Computed values

compound, symmetry, system, functional, net spin on all the Fe atoms [electrons], net spin on all the Ga atoms [electrons], net spin on all the O atoms [electrons], net spin on all the Si atoms [electrons]
β-Ga2O3, C2/m, "Fe on Ga's site next to Si on Ga's site, charge +1, spin 5/2, on the Ga site with 4 O at a mean 1.84 Å and the Ga site with 6 O at a mean 2.00 Å, about Cs symmetry", DFT-HSE06, 4.32, 0.03, 0.65, 0.00